{"compound": "trimethylamine borane (C3H12BN)", "space_group": "P2_1/c", "method": "r2SCAN", "r2SCAN gap without the coupling [eV]": 6.72}
{"compound": "ZrSnS4", "space_group": "C2/m", "method": "r2SCAN+rVV10", "volume [Å³/atom]": 23}
{"compound": "Bi2NiRuO8", "space_group": "Cmmm", "method": "r2SCAN+U", "net magnetic moment [μB/atom]": 0.0}
{"compound": "Na2YMnO4", "space_group": "C2/c", "method": "r2SCAN+U", "electron density of states mass [m_e]": 8.2, "effective density of conduction states at 300 K [per cm³]": 5.9e+20, "distance to the next conduction band of its spin [eV]": 0.00, "hole mass [m_e]": 8.3, "hole density of states mass [m_e]": 7.5, "effective density of valence states at 300 K [per cm³]": 5.2e+20}